Simulation summary

With ωB97M-V//ωB97X-D3(BJ), we obtain for the electron-attachment-induced cleavage of vapor-phase SFCl into neutral SF and the atomic chlorine anion (remark: not checked against measurements) a thermochemical threshold energy at 0 K of -0.73 eV.

With r2SCAN+rVV10//rev-vdW-DF2, we obtain for the reaction CH₃* + O* → CH₂* + OH* on the Rh(211) surface (remark: the same calculation in rev-vdW-DF2 missed its lab check; the slab's lower magnetic state isn't used) an activation barrier from the separately adsorbed reactants of 1.12 eV.

With scalar-relativistic r2SCAN, we obtain for an isolated pair of neutral W and Pb atoms (lowest electronic state found, relative to the separate atoms) (remark: not checked against measurements; lacks spin-orbit coupling, which matters here) an interaction energy (1.2 Å apart) of 147.4 eV, an interaction energy (1.3 Å apart) of 97.51 eV, an interaction energy (1.4 Å apart) of 64.86 eV, an interaction energy (1.5 Å apart) of 42.84 eV, an interaction energy (1.6 Å apart) of 27.98 eV and an interaction energy (1.8 Å apart) of 11.08 eV.

With optB88-vdW//rev-vdW-DF2, we obtain for Mo(NH₃)F₆(ads) on β-Mo₂N(001) (Mo/N-term.) (remark: the same calculation in rev-vdW-DF2 missed its lab check) a formation energy (against Mo(s), HF(g), NH3(g) and H2(g)) of -7.25 eV.

With scalar-relativistic LDA, we obtain for an isolated S⁰–Br⁰ atom pair (lowest state found, referenced to the free atoms) (remark: not checked against measurements) an interaction energy (0.2 Å apart) of 10437.1 eV, an interaction energy (0.25 Å apart) of 6417.0 eV, an interaction energy (0.3 Å apart) of 4160.3 eV, an interaction energy (0.35 Å apart) of 2841.4 eV, an interaction energy (0.4 Å apart) of 2033.6 eV and an interaction energy (0.45 Å apart) of 1503.6 eV.

Calculations on gaseous LaBr3⁺ (doublet, cation of: lanthanum tribromide) with ωB97X-D3(BJ) yield a Hirshfeld charge on the La atom of 1.09 e, a least positive Hirshfeld charge on one Br atom of -0.15 e, a most positive Hirshfeld charge on one Br atom of 0.03 e, a Hirshfeld spin population on the La atom of 0.01, a lowest Hirshfeld spin population on one Br atom of 0.00 and a highest Hirshfeld spin population on one Br atom of 0.50.

Calculations on the gas-phase ion-pair formation e⁻ + Hmmp → (CH3)2COH⁺ + CH2OMe⁻ (rearranged) + e⁻ (parent molecule: 1-methoxy-2-methyl-2-propanol) with B2GP-PLYP-D3(BJ)//ωB97X-D3(BJ) (remark: not checked against measurements) yield a thermochemical threshold energy at 0 K of 7.79 eV.

With r2SCAN+rVV10, we obtain for the 8-formula-unit SrTiO₃ perovskite supercell with 1 Mg substituted for Ti and 2 La for Sr (most stable of the configurations tested, unstressed, P1 space group) (remark: not checked against measurements) a mean bond length of Sr of 2.729 Å, a shortest bond of Sr of 2.529 Å, an effective coordination number of Sr of 10.8, a largest displacement of Sr from its ideal site of 0.09 Å, a mean bond length of La of 2.653 Å and a shortest bond of La of 2.408 Å.

Calculations on the reaction Mg-O + H2O → Mg-OH + H-O of one molecule with one Mg-O bond in CaMgSi₂O₆ glass (at one 1.91 Å bond picked as typical, with the attacked Mg bonded to 4 O, and the leaving O to 1 Si, 1 Mg and 1 Ca at angles of 98° and 142° to the bond) with r2SCAN+rVV10 (remark: this method missed its lab check on reaction energies; a learned potential made the glass; other bonds change too; the search is unsure in glasses with a metal; the attacked bond doesn't fully break) yield a free energy of reaction (each gas at 1 bar, 25 °C) of 1.18 eV, a free energy of reaction (each gas at 1 bar, 400 °C) of 1.83 eV and a free energy of reaction (each gas at 1 bar, 900 °C) of 2.66 eV.

Calculations on the Mo₃Si(110) slab with one S atom substituted at the Mo site 2.4 Å below its Si-terminated surface with BEEF-vdW on rescaled rev-vdW-DF2 geometries (remark: the same calculation in rev-vdW-DF2 missed its lab check on pure metals) yield a substitution energy (S taken from gaseous H2S minus H2, Mo returned to solid Mo) of 2.09 eV and a segregation energy (from the like site 4.1 Å deep, negative if this site is favored) of 0.20 eV.

Calculations on the gas-phase ion-pair formation e⁻ + Si(OMe)4 → Si(OMe)3⁺ + OCH3⁻ + e⁻ with B2GP-PLYP-D3(BJ)//ωB97X-D3(BJ) (remark: not checked against measurements) yield a thermochemical threshold energy at 0 K of 9.79 eV.

Calculations on the etch step *MoCl4 + *Cl → MoCl5(g) (the Mo is an adatom, and takes Cl from the terrace) on Mo(110) with 5.4 Cl/nm² on the terrace (A = 1.12 nm² per surface cell) with transition-state theory on RPBE//r2SCAN+rVV10 (remark: not checked against measurements; the products lie above the transition state) yield a log10 of the rate constant of crossing the barrier in s⁻¹ (25 °C) of 5.4, a log10 of the rate constant of crossing the barrier in s⁻¹ (250 °C) of 8.6 and a log10 of the rate constant of crossing the barrier in s⁻¹ (600 °C) of 10.3.